DFT results

Mg2Al3B10 in P6/mmm, No. 191 by DFT (r2SCAN) => Al 3p projected DOS at the Fermi level (states/eV per Al atom) 0.042, B 2p projected DOS at the Fermi level (states/eV per B atom) 0.097
Na2CoGa2O6 in C2/m, No. 12 by r2SCAN with spin–orbit coupling => Co orbital moment for magnetization along [0.17 0 1] 0.014 μB, Co orbital moment for magnetization along [1 0 0.13] 0.050 μB
Sr11Ca in P4/mmm, No. 123 by DFT (r2SCAN) => μ0M 0.038 T, Fermi-level spin polarization -7 %
TbDySi2O7 in C2 by DFT (r2SCAN) => zz component of the Si electric-field-gradient tensor in its principal axis system 2.13 ×10²¹ V/m², asymmetry parameter η of the Si EFG tensor 0.35
CdPd3O4 in Pm-3n, No. 223 by DFT (r2SCAN) => average Bader volume per Cd atom 13.3 Å3, average Bader volume per Pd atom 14.2 Å3, average Bader volume per O atom 9.9 Å3
HfTiN in Pmn21, No. 31 by DFT (r2SCAN) => calculated band-gap energy (incl. SOC) 0.00 eV
C10H20CuN2O6 in P21/c, No. 14 by r2SCAN+rVV10 => μ0M 0.034 T
Cs2RbPa2O7 in I4/mmm, No. 139 by DFT (r2SCAN) => reflectivity (450 nm) 8 %, reflectivity (550 nm) 9 %, reflectivity (633 nm) 8 %, reflectivity (650 nm) 8 %